DFT results

crystal, space group, case, method, remark, result, experiment
Ba6S5Te, C2/m, "[001], [010] shear strain component = +4.5%", HSE06 hybrid DFT, -, computed bandgap energy 2.8 eV, -
Ti3N, Cmmm, -, DFT (PBEsol), without LO-TO splitting, highest phonon wavenumber at q = 0 (without LO–TO splitting) 702 1/cm, -
Al3PAs2, I-4m2, -, r2SCAN meta-GGA, doubtful: two programs disagree under PBEsol, κ_L along the c axis at room temperature 46.27 W/mK, -
rutile germania, -, "+2% [110] uniaxial strain, lateral dimensions fixed", r2SCAN meta-GGA, -, "ΔE vs. the undeformed cell 5.637 meV/atom; σ (uniaxial, tension positive) 9.390 GPa", -
InLuSe2, R3m, -, HSE06 hybrid DFT, without LO-TO splitting, highest phonon wavenumber at q = 0 (without LO–TO splitting) 166 1/cm, -
TiV2O4, Imma, -, optPBE-vdW, -, maximum site-projected spin moment 2.248 Bohr magnetons, -
Be2KBO3F2, R32, -, DFT (PBEsol), -, a 4.432 angstrom; c 18.80 angstrom; density 2.397 g/cc; average nearest-neighbor distance 1.598 angstrom, "a = 4.427, c = 18.744 Å, density 2.4 g/cm³ (single crystal)"
ZrTeSe2S2, P-1, -, r²SCAN+D3(BJ), -, computed lowest direct bandgap 0.867 eV, -
RbClF, I4/mmm, -, r2SCAN meta-GGA, -, lowest ω_opt(Γ) (< 0 if imaginary) 43.95 1/cm, -
GaSc3N4, Cmmm, -, HSE06 hybrid DFT, -, computed lowest direct bandgap 1.586 eV, -
gamma-MoC, P-6m2, +2% biaxial strain in the (0001) plane, DFT (PBEsol), without LO-TO splitting, highest phonon wavenumber at q = 0 (without LO–TO splitting) 587 1/cm, -
Tl2SrBa2AsP3, Cm, -, SevenNet-0 (machine-learned potential), -, Voigt–Reuss–Hill shear modulus 10.58 GPa; aggregate Young's modulus Y (VRH) 28.70 GPa; ν (Hill average) 0.356; polycrystalline longitudinal elastic wave velocity v_l 2.839 km/s; polycrystalline transverse sound velocity 1.340 km/s; θ_D from elastic constants 145.4 K, -
Al5Nb, R-3c, -, r2SCAN meta-GGA, -, density 3.927 g/cc; average nearest-neighbor distance 2.738 angstrom; a 5.012 angstrom; c 26.57 angstrom; mean bond length between the Nb site and its 12 nearest neighbours 2.828 angstrom, -
Ti3MoIn2, P4/mmm, -, r2SCAN meta-GGA, doubtful, c-axis Drude plasma frequency 1.618 eV; c-axis resistivity–mean free path product 30.72 10⁻¹⁶ Ω m², -
Ga2Al2AsSb3, P3m1, +2% biaxial strain in the (11-20) plane, DFT (PBEsol), -, computed bandgap energy 0.0 eV, -
Ag3SO4F, P-43m, at p = 4 GPa, PBEsol+D3(BJ), -, volume per atom 13 Å³/atom, -